Simulation summary

According to r2SCAN with semicore states, a Ga atom (bonded to 5 O at 1.86 to 2.12 Å) in amorphous multicomponent oxide with In, Ga and Zn cations in a mole ratio of 3:1:2 (defect-free, melt-quenched sample 6) (remark: such values missed their lab check; a learned potential made the glass; the sign means little, as η is near 1) has a C_Q(⁷¹Ga) of 10.0 MHz.

At the HSE06 on r2SCAN geometries level, a Ga atom (bonded to 4 O; 3.67 Å from the defect) at interstitial H (charge +1; as a hydroxyl; nearest metals Ga at 2.6 Å, In at 2.6 Å, Zn at 2.6 Å, Zn at 2.9 Å and Ga at 3.2 Å) in non-crystalline InGaZnO4 (remark: such values missed their lab check; a learned potential made the glass; includes a lasting rearrangement of the glass; the sign means little, as η is near 1) shows a C_Q(⁷¹Ga) of 16.3 MHz.

At the DFT-r2SCAN level, a Ga atom (bonded to 3 O and 1 H; to 4 O without the defect; 1.66 Å from the defect) at an O vacancy holding one H (charge +1; as H on metal; the missing O was bonded to 1 In and 2 Ga; nearest metals Ga at 1.7 Å, Ga at 1.9 Å, In at 2.2 Å, Ga at 3.4 Å and In at 3.4 Å) in amorphous multicomponent oxide with In, Ga and Zn cations in a mole ratio of 1:4:1 (remark: such values missed their lab check; a learned potential made the glass) shows a C_Q(⁷¹Ga) of -26.7 MHz and an electric field gradient asymmetry parameter of 0.64.

According to DFT-r2SCAN, a Ga atom (bonded to 4 O; 2.47 Å from the defect) at an O vacancy holding two H (charge +2; as one H on metal and a hydroxyl; the missing O was bonded to 3 Ga; nearest metals Ga at 1.8 Å, Ga at 1.9 Å, Ga at 2.2 Å, Ga at 3.4 Å and Ga at 3.7 Å) in a-GaZnO (Ga:Zn = 5:1) (remark: such values missed their lab check; a learned potential made the glass) has a C_Q(⁷¹Ga) of -18.8 MHz and an electric field gradient asymmetry parameter of 0.57.

At the LAK on r2SCAN geometries level, a Ga atom (bonded to 4 O; 3.50 Å from the defect) at an O vacancy holding one H (charge -1; as H on metal; the missing O was bonded to 1 In, 1 Ga and 2 Zn; nearest metals In at 1.8 Å, Zn at 2.0 Å, Zn at 2.3 Å, Ga at 2.7 Å and Ga at 3.5 Å) in amorphous multicomponent oxide with In, Ga and Zn cations in a mole ratio of 2:1:1 (remark: such values missed their lab check; a learned potential made the glass; it may ionize in a larger cell; metals trap two of the electrons, and in HSE06 such forms are almost never as stable as charge +1) shows a C_Q(⁷¹Ga) of 23.7 MHz.

At the DFT-r2SCAN level, a Ga atom (bonded to 3 O; to 4 O without the defect; 3.10 Å from the defect) at interstitial H (charge -1; as a hydroxyl; nearest metals Zn at 2.5 Å, In at 2.7 Å, Zn at 2.7 Å, In at 3.0 Å and Ga at 3.1 Å) in amorphous In-Ga-Zn oxide (In:Ga:Zn = 2:2:1) (remark: such values missed their lab check; a learned potential made the glass; metals trap two of the electrons, and in HSE06 such forms are almost never as stable as charge +1) shows a C_Q(⁷¹Ga) of 19.7 MHz and an electric field gradient asymmetry parameter of 0.42.

According to LAK on r2SCAN geometries, a Ga atom (bonded to 4 O; 2.34 Å from the defect) at interstitial H (charge -1; as a hydroxyl; nearest metals Ga at 2.3 Å, Zn at 2.5 Å, Ga at 2.8 Å, Zn at 2.8 Å and Ga at 2.9 Å) in amorphous In-Ga-Zn oxide (In:Ga:Zn = 1:3:2) (remark: such values missed their lab check; a learned potential made the glass; metals trap two of the electrons, and in HSE06 such forms are almost never as stable as charge +1) has a C_Q(⁷¹Ga) of 19.9 MHz.

At the HSE06 on r2SCAN geometries level, a Ga atom (bonded to 5 O at 1.85 to 2.07 Å) (the higher in coupling of 2 such) in amorphous In-Ga oxide (In:Ga = 1:5) (defect-free, quenched sample 1) (remark: such values missed their lab check; a learned potential made the glass) shows a C_Q(⁷¹Ga) of -22.2 MHz.

At the HSE06 on r2SCAN geometries level, a Ga atom (bonded to 5 O and 1 H; to 5 O without the defect; 1.97 Å from the defect) at interstitial H (charge -1; as H on metal; nearest metals Ga at 1.6 Å, Ga at 2.0 Å, Zn at 2.6 Å, Zn at 3.1 Å and In at 3.3 Å) in amorphous In-Ga-Zn oxide (In:Ga:Zn = 2:1:3) (remark: such values missed their lab check; a learned potential made the glass; usually not the lowest form at this charge) shows a C_Q(⁷¹Ga) of 19.7 MHz.

According to LAK on r2SCAN geometries, a Ga atom (bonded to 4 O; to 5 O without the defect; 3.82 Å from the defect) at an O vacancy (charge +2; the missing O was bonded to 3 Ga; nearest metals Ga at 2.4 Å, Ga at 2.4 Å, Ga at 3.0 Å, Ga at 3.2 Å and Ga at 3.5 Å) in non-crystalline Ga2O3 (remark: such values missed their lab check; a learned potential made the glass; includes a lasting rearrangement of the glass) has a C_Q(⁷¹Ga) of 18.4 MHz.

According to DFT-r2SCAN, a Ga atom (bonded to 4 O at 1.83 to 1.85 Å) in amorphous In-Ga-Zn oxide (In:Ga:Zn = 2:3:1) (defect-free, quenched sample 1) (remark: such values missed their lab check; a learned potential made the glass) has a C_Q(⁷¹Ga) of 13.1 MHz and an electric field gradient asymmetry parameter of 0.33.

According to HSE06 on r2SCAN geometries, a Ga atom (bonded to 4 O; 3.48 Å from the defect) at an O vacancy (charge +2; the missing O was bonded to 3 Ga; nearest metals Ga at 2.0 Å, Ga at 2.2 Å, Ga at 2.4 Å, Zn at 3.1 Å and Ga at 3.1 Å) in a-GaZnO (Ga:Zn = 2:1) (remark: such values missed their lab check; a learned potential made the glass) has a C_Q(⁷¹Ga) of 17.5 MHz.